First-principles data

harmonic transition-state theory on optB88-vdW//rev-vdW-DF2 run on Al(N(CH3)2)2Cl → Al(N(CH3)2)Cl + N(CH3)2 (all species adsorbed, RuAl(100), Al termination) (remark: the same calculation in rev-vdW-DF2 missed its lab check on barriers) finished: lg(k_fwd/s⁻¹) at 200 °C = 3.5, lg(k_fwd/s⁻¹) at 300 °C = 5.3, lg(k_fwd/s⁻¹) at 400 °C = 6.5, 300 °C reverse rate constant per site at unit coverages, log10(k/s⁻¹) = 11.6, common logarithm of the reaction probability per molecule striking the surface from the gas at 300 °C = 0.0
ωB97M-V//ωB97X-D3(BJ) run on gaseous PtI2, name: platinum diiodide (remark: not checked against measurements; the ion may have a lower form) finished: adiabatic ionization energy (AIE) = 9.27 eV
r2SCAN with semicore states run on amorphous 2:2:1 indium-gallium-zinc oxide, O atom (bonded to 2 In, 1 Ga and 1 Zn at 2.02 to 2.20 Å), quenched structure 7, no defects (remark: such values missed their lab check; a learned potential made the glass) finished: ¹⁷O QCC (C_Q) = 2.90 MHz
harmonic transition-state theory on RPBE//rev-vdW-DF2 run on the reaction MoCl5* → MoCl4* + Cl* on Si-terminated Mo5Si3(110) (remark: a bond is so stretched that an adsorbate may be little more than its pieces; it probably has a faster way to split) finished: 300 °C reverse rate constant per site at unit coverages, log10(k/s⁻¹) = 1.3
r2SCAN on HSE06 geometries run on 4H-SiC in P63mc, Ti on Si's site next to a vacancy of Si, 4H polytype, charge -2, spin 1, on the hexagonal site of Si and the quasi-cubic site of Si, about Cs symmetry, nucleus: Si with 4 C at 1.83 to 1.91 Å, 1.83 Å from the atom with the most spin, mean of 2 alike, the highest in isotropic coupling's size of 3 such finished: spin density integrated over the atom's Voronoi cell = 0.001 electrons
r2SCAN run on Si in Fd-3m, #227, ordered alloy with Sb on 1 of 16 Si sites, charge-neutral Si15Sb cell with F-43m symmetry, sheared on the (111) plane in the [11-2] direction, remaining stresses relaxed to zero finished: strain perpendicular to the slip plane at a shear strain of 21% = 0.7 %, strain perpendicular to the slip plane at a shear strain of 24.5% = 0.6 %, strain perpendicular to the slip plane at a shear strain of 28% = 0.3 %, strain perpendicular to the slip plane at a shear strain of 31.5% = -0.1 %, strain perpendicular to the slip plane at a shear strain of 35% = -0.4 %, strain perpendicular to the slip plane at a shear strain of 38.5% = -0.8 %
r2SCAN run on noncentrosymmetric orthorhombic Pca2₁ polymorph of ZrO2, (111) film, +2% biaxial strain, homogeneous switching with exchange of the polar and spacer layers (remark: not checked against measurements) finished: ½ΔP on switching, c-axis component = 45.0 μC/cm2
r2SCAN+rVV10 run on Ru(0001), with a full layer of H in fcc hollows, surface Ru atom (bonded to 3 H and 9 Ru, and to N of the adsorbate; 0.1 Å above the adsorbate-free surface's top heavy atom) beside intact adsorbed 1,2,4-triazole, coverage 0.99 per nm² finished: minimum Ru–H bond length = 1.93 Å, length of the longest ruthenium–hydrogen bond = 1.97 Å, min. Ru-Ru bond distance = 2.70 Å, longest Ru–Ru bond length = 2.72 Å, distance from surface Ru to the bonded N atom of the adsorbate = 2.36 Å